Calculated properties

DFT (PBEsol) gives diffusion of the interstitial C along the Σ3 (111)[1-10] symmetric tilt grain boundary in fluorite NiSi2 (remark: not checked against measurements; some host atoms leave their sites in the lowest form) a point-defect segregation energy from bulk NiSi2 (negative if exothermic) of -1.55 eV.
r2SCAN meta-GGA predicts that a Zn atom (bonded to 4 O at 1.95 to 2.01 Å) (the higher in coupling of 2 such) in amorphous gallium zinc oxide with an atomic Ga:Zn ratio of 1:1 (defect-free quenched configuration #4) (remark: such values missed their lab check; a learned potential made the glass) has a ⁶⁷Zn C_Q of 19.2 MHz and an asymmetry parameter η of the electric field gradient tensor of 0.86.
rev-vdW-DF2 predicts that atomic H adsorbed on Al/Co-terminated CoAl(110) precovered with 6.6 CH3 per nm² (lateral cell area: 0.91 nm²) has a net atoms-in-molecules (AIM) charge of the adsorbate of -0.48 e, a ΔΦ_ads of -0.09 eV and an ω_max of the adsorbate (harmonic) of 1153 cm⁻¹.
RPBE//rev-vdW-DF2 gives the reaction Si2Cl6* → SiCl2SiCl3* + Cl* on Si-terminated Mo3Si(110) precovered with 5.9 Br per nm² (1.35 nm² cell) (remark: DFT didn't follow the whole path; the reactant is unbound in this method, so this means little) a reaction barrier measured from the adsorbed reactant of 2.26 eV.
LAK on r2SCAN geometries predicts that an O atom (bonded to 1 In, 1 Ga and 1 Zn; 3.23 Å from the defect) at an O vacancy holding one H (charge +1; as H on metal; the missing O was bonded to 2 In and 2 Zn; nearest metals In at 1.9 Å, Zn at 2.0 Å, Zn at 2.2 Å, In at 3.0 Å and Ga at 3.0 Å) in a-InGaZnO (In:Ga:Zn = 1:1:4) (remark: such values missed their lab check; a learned potential made the glass) has a ¹⁷O quadrupolar coupling constant C_Q of 3.33 MHz.
DFT (PBEsol) gives intergranular diffusion of Ru along the Σ5 (001) twist grain boundary of fcc Ir (remark: the same calculation in r2SCAN missed its lab check) an Em of the substitutional Ru–Ir vacancy pair along [310] of 1.58 eV, an Em of the substitutional Ru–Ir vacancy pair along [-130] of 1.61 eV, a diffusion barrier of the Ru interstitial or interstitialcy along [310] of 1.08 eV and a diffusion barrier of the Ru interstitial or interstitialcy along [-130] of 1.08 eV.
PBEsol ΔSCF on r2SCAN+rVV10 geometries predicts that a surface Zr atom (bonded to 6 O, and to F of the adsorbate; 1.5 Å below the adsorbate-free surface's top heavy atom; one of 2 alike) beside intact adsorbed SiF4 on OH-terminated m-ZrO2(-111) (4.5 bridging OH nm⁻²) (0.75 nm⁻² coverage) (remark: its lab check passed, but had no case like this; its calibration, in a metal, may not carry over; a bond of the surface opens; less sure for a transition metal in a compound) has a binding energy Eb of the zirconium 3d5/2 level with respect to the vacuum level of the surface without adsorbates (calibrated to one measured line) of 185.98 eV.
RPBE//r2SCAN+rVV10 gives the reaction Al(acnac)2* + F* + Hacnac(g) → Al(acnac)3* + HF(g) (acnac = 4-iminopent-2-en-2-olate) at the added Al atom (originally bonded to 5 F) on α-AlF3(01-12) with one extra AlF3 formula unit (A = 1.92 nm² per surface cell) (remark: not checked against measurements; a state may be metastable; crowded by its periodic images) a reaction energy for uptake of the ligand of 1.48 eV.
r2SCAN meta-GGA predicts that a Zn atom (neighbours O at 1.92, 2.02 and 2.04 Å; H at 1.63 Å; nearest metal Zn at 2.91 Å; 1.63 Å from the defect) at interstitial H (charge -1; as H on metal; nearest metals Zn at 1.6 Å, Zn at 1.9 Å, In at 2.0 Å, Zn at 2.2 Å and In at 3.4 Å) in a-InGaZnO (In:Ga:Zn = 5:1:6) (remark: such values missed their lab check; a learned potential made the glass; usually not the lowest form at this charge; the sign means little, as η is near 1) has a ⁶⁷Zn C_Q of 25.9 MHz and an asymmetry parameter η of the electric field gradient tensor of 0.94.
r2SCAN meta-GGA gives oxygen-site sulfur in ordered Hf0.5Zr0.5O2 [Pc] (2Hf+1Zr-coordinated O site (mean 2.11 Å), net spin polarization 1 μB in the +1 charge state and 0 μB in the 0 charge state) (remark: one charge is never the lowest (negative U); this method missed its lab check) a (+/0) donor level above the valence band of 0.88 eV and a (+/0) donor level below the conduction band of 3.59 eV.
HSE06-D3(BJ) on r2SCAN+rVV10 geometries predicts that one H atom on free-standing graphene with a divacancy rebuilt as three pentagons and three heptagons (remark: barely checked against measurements) has an adsorption energy E_ads at the most favourable site (referenced to the free atom, positive means bound) of 2.76 eV, a formation energy at the deepest site with ½ H2 as reference of -0.51 eV and a lowest-energy-site energy relative to adsorption on the pristine layer of -1.99 eV.
r2SCAN ΔSCF on r2SCAN+rVV10 geometries gives an Al atom (bonded to 3 Cl, and to 2 O of the surface) of intact adsorbed AlCl3 on (0001)-oriented wurtzite-phase ZnO, surface-hydroxylated to 5.6 bridging OH groups/nm² (0.92 nm⁻² coverage) (remark: not checked against measurements; the slab has an unscreened polarization field; partly dissociated, with a bond stretched by over 18%; at best metastable, as a reacted form is lower; a bond of the surface opens) a XPS chemical shift of Al 2p3/2 vs. Al bonded to 3 Cl in AlCl3(g) of -4.75 eV, an initial-state contribution to the Al 2p3/2 core-level shift relative to Al bonded to 3 Cl in gas-phase AlCl3 of -3.51 eV and a final-state relaxation contribution to the Al 2p3/2 chemical shift from aluminum bonded to 3 chlorine atoms in the free AlCl3 molecule of -1.24 eV.
ωB97M-V/SMD//B3LYP-D4 gives aq. HO2⁻ oxidation of In(OH)2(H2O)-PH2 (In-P bond, cluster model for InP) (stepwise oxidation mechanism, 3 additional explicit waters, etchant concentration 1 mol/L) (remark: this method missed its lab check; in ωB97M-V/SMD it lies below a neighboring minimum, so is no barrier from that side; includes the metal's uptake of water; the metal may hold too few waters) a ΔG‡(TS2) with respect to the separated reactants for In–O bond formation at 25 °C of -343.6 kJ mol⁻¹.
rev-vdW-DF2 gives AlFI2 adsorbed on the (100) facet of NiAl with Al as the terminating layer (remark: this method missed its lab check on binding energies) a ΔG of adsorption at 200 °C and a pressure of 10 Pa, harmonic adsorbate model of -1.66 eV, a ΔG of adsorption at 300 °C and a pressure of 10 Pa, harmonic adsorbate model of -1.40 eV and a ΔG of adsorption at 400 °C and a pressure of 10 Pa, harmonic adsorbate model of -1.14 eV.
LAK with a full core hole on r2SCAN geometries predicts that an O atom (of a hydroxyl; neighbours In at 2.32 Å (which has 6 O), In at 2.34 Å (5 O), In at 2.35 Å (6 O); H at 0.989 Å; 0.99 Å from the defect) at interstitial H (charge +1; as a hydroxyl; nearest metals In at 2.7 Å, Zn at 2.9 Å, In at 3.0 Å, Zn at 3.0 Å and In at 3.0 Å) in a-InGaZnO (In:Ga:Zn = 2:2:1) (broadened by 1 eV, energy scale aligned to the experimental peak of ZnO) (remark: not checked against measurements; a learned potential made the glass; includes a lasting rearrangement of the glass) has a cross section at the 1st of 3 maxima in the O K-edge NEXAFS spectrum of 0.69 Mb, an O K-edge XANES peak height (absolute cross section, 2nd of 3 peaks) of 1.40 Mb and an O K-edge XAS peak height (absolute cross section, 3rd of 3 peaks) of 0.52 Mb.
rev-vdW-DF2 gives CH3CHOH adsorbed on Rh(111) precovered with 1.9 acac per nm² (1.57 nm² cell, acac: acetylacetonate) a shortest adsorbate-to-substrate C–Rh bond distance of 2.09 Å, a shortest adsorbate-to-substrate O–Rh bond distance of 2.20 Å, a longest C-H bond length in the adsorbate of 1.11 Å, a d(C–C) in the adsorbate of 1.51 Å, an intramolecular C–O bond length of the adsorbed species of 1.45 Å and an intramolecular O–H bond length of the adsorbed species of 1.01 Å.
HSE06 on r2SCAN geometries gives an In atom (neighbours O at 2.02, 2.11, 2.20, 2.26 and 2.28 Å; nearest metal Zn at 2.96 Å; 2.24 Å from the defect) at an O vacancy with one H 2.1 Å away (charge 0; as H on metal; the missing O was bonded to 1 In, 1 Ga and 2 Zn; the metals nearest to the vacant site are Zn at 1.6 Å, Zn at 1.9 Å, In at 2.2 Å, Ga at 3.0 Å and Ga at 3.5 Å) in a-InGaZnO (In:Ga:Zn = 1:1:2) (remark: a learned potential made the glass; it may ionize in a larger cell; this form is never the stable one in HSE06) a s-projected atomic spin population (PAW sphere) of 0.008 electrons, an on-site p spin magnetisation within the PAW radius of 0.011 electrons and a local d spin magnetization in the PAW sphere of 0.007 electrons.
r2SCAN meta-GGA predicts that an O atom (bonded to 1 In, 1 Ga and 1 Zn; 2.56 Å from the defect) at interstitial H (charge +1; as a hydroxyl; nearest metals Zn at 2.5 Å, Ga at 2.6 Å, In at 2.6 Å, In at 2.7 Å and In at 2.7 Å) in a-InGaZnO (In:Ga:Zn = 2:3:1) (remark: not checked against measurements; a learned potential made the glass; without the cell's charged background, about 0.2 eV higher per unit of positive charge; with the core hole its sign may differ) has an initial-state ΔBE(O 1s) vs. the O mean in the defect-free film of -0.46 eV and a defect-induced initial-state shift in the O 1s binding energy of the same atom of 0.20 eV.
r2SCAN+rVV10 predicts that the reaction Si-O + H2 → Si-H + H-O of one molecule with one Si-O bond in Hf2Si2O5N2 glass (at one 1.64 Å bond picked for a low transition state, with the attacked Si bonded to 3 O and 1 N, and the leaving O to 1 Si and 2 Hf at angles of 90° and 138° to the bond, with the molecule beside it, before it reacts) (remark: a learned potential made the glass) has an atoms-in-molecules (AIM) charge on the Si undergoing attack of 3.18 e, a Bader charge on the leaving O atom of -1.52 e, a net atomic charge of the molecule's attacking H from Bader analysis of 0.00 e and a Bader charge on the transferred H atom of 0.00 e.
r2SCAN+rVV10 predicts that a C atom (in CH3; bonded to 3 H, and to 3 Cu of the surface) of reacted CdMe2 (split into CH3Cd (on Cu) and CH3 (on Cu)) on bare Cu(111) (coverage 1.14 per nm²) (remark: other products may be lower) has a C–H bond length of 1.10 Å, a minimum adsorbate–substrate bond length d(C–Cu) of 2.19 Å, a longest C–Cu(surf) bond length of 2.22 Å and a vertical distance above the highest heavy atom of the adsorbate-free surface of 1.7 Å.
transition-state theory on r2SCAN+rVV10 predicts that the reaction Sn-O + NH3 → Sn-NH2 + H-O of one molecule with one Sn-O bond in amorphous SnO2 (at one 2.06 Å bond picked as typical, with the attacked Sn bonded to 5 O, and the leaving O to 3 Sn at angles of 119° and 131° to the bond) (remark: not checked against measurements; a learned potential made the glass; other bonds change too; may be several orders of magnitude too high; the search is unsure in glasses with a metal; no tunnelling or back reaction) has a base-10 logarithm of the unimolecular rate constant in s⁻¹ for reaction of the pre-reactive complex at 25 °C of 2.8 and a lg r at 25 °C (reaction frequency r per bond in s⁻¹, gas uptake equilibrated at 1 bar) of -40.7.
r2SCAN+rVV10 gives the band of the bend of OH bonded to two Hf (the 3rd highest in wavenumber of 5 such; 2 modes per cell) at the reacting site after the step O-H* + TiCl4 → O-TiCl3* + HCl on hydroxyl-terminated monoclinic HfO2(-111) with 2.3 terminal and 2.3 bridged OH per nm² (A_cell = 1.3 nm²) (remark: not checked against measurements; the product may have lower forms) an infrared band strength per cell for out-of-plane polarisation of 18 km/mol.
ωB97M(2) with measured sublimation enthalpies gives the reaction Co(acac)2(g) → Co(s) + 3 C2H4(g) + 4 CO(g) + H2(g) (acac: acetylacetonate) (remark: the same calculation in ωB97M-V missed its lab check) a ΔH_298K for the reaction of 5.11 eV.
HSE06 hybrid DFT gives a missing indium atom paired with indium-site hafnium in bixbyite In2O3 (charge -1, spin 1/2, on the In site with 6 O at a mean 2.18 Å and the In site with 6 O at a mean 2.19 Å, about C1 symmetry, nucleus: In with 6 O at 2.12 to 2.22 Å, 2.16 Å from the atom with the most spin) (remark: this charge is never the stable one) a CQ(¹¹⁵In) of -104 MHz, a ηQ of 0.65, a local spin population from Voronoi analysis of -0.006 electrons, a s-projected spin magnetization within the atom's PAW sphere of -0.005 electrons, a spin-up minus spin-down p occupation in the atom's PAW sphere of -0.007 electrons and a d-projected spin magnetization within the atom's PAW sphere of 0.001 electrons.